Calculated properties

Crystal & Space group & Case & Method & Result \\
\hline
RbLiZnO$_2$ & C2/c & point defect $\mathrm{H_{i}}$ & the study of a defect in DD-RSH-CAM (on r²SCAN's structures) & interstitial H donor level below the CBM (DD-RSH-CAM) 1.12 eV; E$_A$ − E$_{VBM}$ of the defect (DD-RSH-CAM) 4.80 eV; DD-RSH-CAM energy separation between the deepest defect level and the nearer of the VBM and CBM 1.12 eV \\
chalcopyrite CuAlS2 & I-42d & - & HSE06+D3 & formation energy from the elements -0.97 eV atom⁻¹ \\
(111) Cu3Au-type ScPt$_3$ surface & - & - & r²SCAN+rVV10 & γ$_{surf}$ 2.32 J/m^2 \\
1.15-µm-thick Al$_3$GaAs$_4$ layer doped at 1 × 10¹⁵ cm⁻³ & - & - & DFT (PBEsol) & energy of formation from the binary constituents 3.2 meV/atom \\
AsTeI & P3m1 & - & r²SCAN+rVV10 & theoretical electronic band gap 1.16 eV \\
(211) CsCl-type YCd surface & - & - & DFT (PBE) & γ$_{surf}$ 1.04 J/m^2 \\
NpCu$_2$As$_2$ & P$\bar{3}$m1 & - & DFT (PBEsol) & f-electron excitation energy to the unoccupied bands in the Hubbard-I approximation 0.7 eV \\
Ca3Mg2Bi2Te2 & R-3m & - & HSE06 hybrid DFT & theoretical electronic band gap 1.56 eV \\